Simulation summary

| Compound | Space group | Case | Method | Result |
|---|---|---|---|---|
| Au-Cu-In-Sn compound Au<sub>2</sub>CuInSn<sub>4</sub> | Pmn2<sub>1</sub>, #31 | at 1 GPa | LDA | density of states within about 0.4 eV of the Fermi level 0.384 states/eV per atom |
| V₃ReS₆Se₂ | P3m1 | - | vdW-DF-cx | density of states within about 0.4 eV of the Fermi level 0.654 states/eV per atom; spin polarisation near the Fermi level -5.19 %; largest spin moment on one atom 0.684 μB |
| W₃ReS₈ | Pmm2 | - | PBE+D3(BJ) | density of states within about 0.4 eV of the Fermi level 0.224 states/eV per atom |
| PtHgIn | R3m | - | LDA | density of states within about 0.4 eV of the Fermi level 0.412 states/eV per atom |
| Ca2Co2O5 | Pbam | - | PBEsol | density of states within about 0.4 eV of the Fermi level 0.612 states/eV per atom; spin polarisation near the Fermi level -69.54 %; largest spin moment on one atom 1.665 μB |
| TaMo<sub>3</sub>S<sub>6</sub>Se<sub>2</sub> | Pm, #6 | -1% biaxial strain in the (001) plane | GFN1-xTB (tight binding) | density of states within about 0.4 eV of the Fermi level 0.344 states/eV per atom |
| cobalt tungsten phosphide CoWP | Pnma, #62 | +1.5% biaxial strain in the (001) plane | WC | density of states within about 0.4 eV of the Fermi level 0.615 states/eV per atom; energy relative to the unstrained cell 7.972 meV/atom; mean in-plane stress, positive in tension 6.935 GPa |
| Ru-Mo-Pd compound RuMo<sub>2</sub>Pd | P4/mmm, #123 | - | PBE | density of states within about 0.4 eV of the Fermi level 1.016 states/eV per atom |